Calculated properties

When Cs2CdGeCl6 (Fm-3m) is calculated with r2SCAN+rVV10, the E(VB) − E(VB−1) is 1.49 eV.

We ran DFT-r2SCAN on Sc₃Y (P-6m2) and found that its interband ε2 averaged over 800–2500 nm is 27.

When Zr₃Tm₄O₁₂ (P-1) is calculated with DFT-r2SCAN (remark: 4f levels left out), the energy above the hull (EAH) is 0.0 meV/atom and the density ρ is 7.82 g/cm3.

We ran DFT-r2SCAN on PuBa₂Rb₃O₆ (C2/m) and found that its energy above the hull (EAH) is 0.0 meV/atom, its energy of cohesion is 4.70 eV per atom, its density ρ is 5.94 g/cm3 and its heat of formation with spin-orbit effects included is -2.513 eV per atom.

We ran DFT-r2SCAN on PtRhP (Pcca) and found that its N(EF) is 0.39 per eV per atom.

When MnO(SO4) (Pnma) is calculated with r2SCAN+U, the me* (DOS) is 2.2 m_e, the effective density of states at the conduction band edge at 300 K is 8.3e+19 cm⁻³, the ΔE to next CB (same spin) is 0.01 eV, the effective hole mass is 2.4 m_e, the mdh* is 10 m_e and the VB effective density of states at 300 K is 8.3e+20 cm⁻³.

When BaRbCl₃ (R3c) is calculated with r2SCAN+rVV10 shifted to the HSE06 gap, the ordinary refractive index at 589 nm is 1.60 and the refractive index at 589 nm for light polarized along c is 1.59.

When SnIr₂P (P2₁/c) is calculated with DFT-r2SCAN, the imaginary part of the dielectric constant due to interband transitions at 3 eV is 17 and the imaginary part of the dielectric constant due to interband transitions at 5 eV is 12.

We ran DFT-r2SCAN on In3Ga8Sn3 (Immm) and found that its ε1 at 633 nm is -40 and its ε2 at 633 nm is 32.

When Sn₄Cu₂Pd (R-3m) is calculated with DFT-r2SCAN, the elastic stiffness constant C11 is 124 GPa, the elastic stiffness constant C12 is 77.1 GPa, the elastic stiffness constant C13 is 59.2 GPa, the elastic stiffness constant C33 is 141 GPa, the elastic stiffness constant C44 is 37.5 GPa and the elastic stiffness constant C14 is -1.4 GPa.

We ran DFT-r2SCAN on SnYbTeO₆ (P312) and found that its number of electrons in occupied 5d states per Yb atom is 0.8, its band center ε_5d − EF of occupied Yb states is -6.24 eV, its number of electrons in occupied 4f states per Yb atom is 13.5, its band center ε_4f − EF of occupied Yb states is -0.75 eV, its number of electrons in occupied 5s states per Sn atom is 0.7 and its band center ε_5s − EF of occupied Sn states is -9.60 eV.

When ZrZnCa₂S₅ (Cmc2₁) is calculated with DFT-r2SCAN, the nearest-neighbour Zn–S distance is 2.25 angstrom, the nearest-neighbour Zr–S distance is 2.50 angstrom and the nearest-neighbour Ca–S distance is 2.82 angstrom.